Simulation summary

crystal, case, theory, remark, ⁹¹Zr quadrupole coupling constant C_Q [MHz]
monoclinic zirconia, "defect pair of a Ta atom occupying a Zr lattice site and a Cl atom occupying an O lattice site (TaZr–ClO), charge -1, spin 1/2, on the O site with 3 Zr at a mean 2.09 Å, about C1 symmetry, nucleus: Zr with 7 O at 2.07 to 2.30 Å, 3.39 Å from the atom with the most spin", DD-PBE0 on HSE06 geometries, not checked against measurements; this charge is never the stable one, -23.5